An In atom (neighbours O at 2.18, 2.20, 2.22, 2.22, 2.25 and 2.32 Å; nearest metal Zn at 3.06 Å; 3.92 Å from the defect) at an O vacancy (charge +1; the missing O was bonded to 2 In and 2 Zn; nearest metals In at 2.1 Å, Zn at 2.4 Å, In at 2.4 Å, Zn at 2.8 Å and Zn at 3.8 Å) in a-InGaZnO4 was studied in LAK on r2SCAN geometries (remark: a learned potential made the glass; it may ionize in a larger cell; this form is never the stable one in HSE06), where its s-orbital spin population in the atom's PAW sphere equals 0.012 electrons, its spin-up minus spin-down p occupancy of the atom's PAW sphere equals 0.002 electrons and its nd↑ − nd↓ in the atom's PAW sphere equals 0.000 electrons.